Calculated properties

ordered Mg0.25Cd0.25Zn0.5O [Pm], under uniaxial strain of +2% in the [001] direction, other dimensions fixed / MACE-MPA-0 (machine-learned potential) / strain energy 2.621 meV/atom / uniaxial tensile stress (negative in compression) 3.109 GPa